Simulation summary

Q: What does DFT (PBEsol) give for ScTaO₄ (space group Cmmm) ((001) in-plane biaxial strain of +1.6%)?
A: The theoretical minimum direct band gap is 2.514 eV.

Task: estimate the PET-OMat-S (machine-learned potential) result for TlSe-type In₀.₅Ga₀.₅Se ((110) in-plane biaxial strain of -0.75%).
Answer: V/N 26.6 Å3/atom

Task: estimate the DFT (PBEsol) result for Ag₃Cu₂Cl₅ (space group C2/m) ((010) in-plane biaxial strain of -3%).
Answer: theoretical minimum direct band gap 0.632 eV

Q: What does PET-OMAD-S+D3(BJ) (machine-learned potential) give for ordered GaTe₀.₇₅Se₀.₂₅ (space group P3m1)?
A: The VRH shear modulus G is 20.92 GPa, the E_Hill is 52.52 GPa, the elastic constant C11 is 79.63 GPa, the elastic constant C12 is 24.37 GPa, the elastic constant C13 is 15.69 GPa and the elastic constant C33 is 57.31 GPa.